First-principles data

compound	space group	system	theory	remark	reorganization energy in charge state +1, from the optimized geometry of charge state 0 [eV]	dimensionless Huang–Rhys coupling constant S for the defect relaxing in charge state +1 from its charge 0 geometry	effective phonon energy ħΩ in charge state +1, along the +1/0 configuration coordinate [meV]	reorganization energy in charge state 0, from the optimized geometry of charge state +1 [eV]	dimensionless Huang–Rhys coupling constant S for the defect relaxing in charge state 0 from its charge +1 geometry	effective phonon energy ħΩ in charge state 0, along the +1/0 configuration coordinate [meV]
monoclinic HfO2	P21/c	W on Hf's site, net spin 1 μB at charge +1 and 2 μB at charge 0	HSE06	such values missed their lab check	0.96	19	44	1.00	20	43